Simulation summary

Within PBE0@PBE, HfGeSi2N4O2 [P1, triclinic] is found to have a computed band gap of 5.8 eV.